Within r²SCAN ΔSCF on r²SCAN+rVV10 geometries, a surface Cu atom (bonded to 9 Cu, and to N and 2 Si of the adsorbate; level with the adsorbate-free surface's top heavy atom) beside intact adsorbed trisilylamine on bare Cu(111) (coverage 1.14 per nm²) (remark: its lab check passed, but had no case like this) is found to have a core-level Cu 2p3/2 binding energy (from the Fermi level, calibrated to one measured line) of 932.82 eV, a core-level Cu 2p3/2 binding-energy shift (relative to the substrate's own line) of 0.02 eV, an initial-state part of the Cu 2p3/2 shift (relative to the substrate's own line) of -0.10 eV and a final-state (screening) part of the Cu 2p3/2 shift (relative to the substrate's own line) of 0.12 eV.